Mn2TiSe4 (Cm), (010) surface, 8.7 Å film by PET-OMat-S (machine-learned potential) => specific surface energy 0.41 J/m2
NiCu4Al2 (Cm), (010) surface, 7.1 Å film by DFT (PBEsol) => specific surface energy 1.85 J/m2